First-principles data

V_{Y} (q = 0) (next to 2 Pd and 2 Se) in Y₇Pd₂Se₂ (Imm2) (supercell size: 33 atoms, reference: pure elements) was studied in PBEsol, where its defect formation energy equals 2.53 eV. Al_{As} (q = 0) (site 1 of 4) in GaAl₆As₇ (I-4m2) (supercell size: 28 atoms, reference: pure elements) was studied in PET-OMat-S (machine-learned potential), where its defect formation energy equals 2.80 eV. V_{Rh} (q = 0) in Sc₄RhPd₂Au (R-3m) (supercell size: 32 atoms, reference: pure elements) was studied in r2SCAN, where its defect formation energy equals 2.47 eV. A neutral Ta-on-Sn antisite in TaSn2Pt2Se10 (P-3m1) (45-atom cell, from the pure elements) was studied in r2SCAN+D3(BJ), where its defect formation energy equals -1.19 eV. V_{La} (q = 0) in LaN₂ (I4/mmm) (La-rich case, periodic cell with 24 atoms) was studied in r2SCAN, where its defect formation energy equals 5.02 eV. Pd_{Ca} (q = 0) in CaPdO₃ (Cmcm) (supercell size: 30 atoms, reference: pure elements) was studied in r2SCAN, where its defect formation energy equals 6.99 eV. Within HSE06, Ag_{Mg} (q = 0) in Ba₃MgAg₂ (P4/mmm) (supercell size: 24 atoms, reference: pure elements) (remark: doubtful: it includes the strain energy of another functional's geometry) is found to have a defect formation energy of -0.20 eV. V_{I} (q = 0) in Y₂CI₂ (P-3m1) (supercell size: 45 atoms, reference: pure elements) was studied in r2SCAN+D3(BJ), where its defect formation energy equals 2.83 eV. V_{Cu} (q = 0) in Hf₂Cu₂Ga (P4/mbm) (supercell size: 30 atoms, reference: pure elements) was studied in HSE06 (remark: doubtful: it includes the strain energy of another functional's geometry), where its defect formation energy equals 1.11 eV. Within r2SCAN, a neutral La vacancy in La2Ni4AuSb3 (P-4m2) (30-atom cell, from the pure elements) is found to have a defect formation energy of 4.46 eV. V_{Zn} (q = 0) in ZnTiF₆ (P-31c) (supercell size: 48 atoms, reference: pure elements) was studied in PET-OMat-S (machine-learned potential), where its defect formation energy equals 8.81 eV. Within PET-OMAD-S (machine-learned potential), V_{Sr} (q = 0) in BaSrAg₂Zn₂ (P-3m1) (supercell size: 24 atoms, reference: pure elements) is found to have a defect formation energy of 2.54 eV. V_{Ni} (q = 0) in Ni₄AuAl₃ (P4/mmm) (supercell size: 32 atoms, reference: pure elements) was studied in HSE06 (remark: doubtful: it includes the strain energy of another functional's geometry), where its defect formation energy equals 1.00 eV. Within HSE06, In_{Mg} (q = 0) (site 1 of 4) in Sr₂Mg₅In₃ (P-4m2) (supercell size: 30 atoms, reference: pure elements) (remark: doubtful: it includes the strain energy of another functional's geometry) is found to have a defect formation energy of -0.72 eV. Within r2SCAN, Nᵢ (q = 0) in Zr₆CO (R32) (supercell size: 32 atoms, reference: pure elements) is found to have a defect formation energy of -3.70 eV. Within r2SCAN, V_{La} (q = 0) (next to 2 In and 10 La) in La₇In (Fm-3m) (La-rich case, periodic cell with 32 atoms) is found to have a defect formation energy of 1.33 eV.